{"formula": "InSbS", "sg": "Cm", "case": "at a temperature of 300 K", "xc": "r²SCAN+rVV10", "phonon thermal conductivity in the a direction inside one 100 nm grain [W m-1 K-1]": 1.9, "lattice thermal conductivity along the b axis within a single 100 nm grain [W m-1 K-1]": 4.1, "lattice thermal conductivity κ_L of an individual 100 nm crystallite along the c axis [W m-1 K-1]": 1.1}
{"formula": "Ca4GeP4", "sg": "P42/nmc", "xc": "DFT-r2SCAN", "constant-volume specific heat capacity at 298 K [J/(g K)]": 0.578}